With r2SCAN+rVV10, we obtain for P6/mmm TaB2(10-11) on P6322 Ni3N(10-11) a work of interfacial separation of 4.94 J/m², a closest atomic contact across the interface of 1.92 angstrom and a Φ(TaB2) − Φ(Ni3N) of 0.04 eV.
With r2SCAN+rVV10, we obtain for TiB2(10-12)/AgCd2GaS4(100) (remark: this method failed a lab check: work of separation) a work of interfacial separation of 2.37 J/m².
Calculations on an Yb3Ge5/Si(111) stack with r2SCAN with HSE06 band edges yield a Schottky barrier Φn of 0.27 eV and a Schottky barrier Φp of 0.85 eV.
Measurements on Al on ZnSe find a Schottky barrier for electrons of 0.76 eV (300 K, n-type) and a Schottky barrier for holes of 1.94 eV (interface Fermi level above valence band maximum). Calculations on Al on ZnSe(001) with r2SCAN with HSE06 band edges (remark: this method failed a lab check: a barrier's change between two contacts on one III–V crystal; this method failed a lab check: a barrier's change between two nitrides or other such compounds on Si or Ge) yield a Schottky barrier Φn of 0.54 eV and a Schottky barrier Φp of 1.75 eV.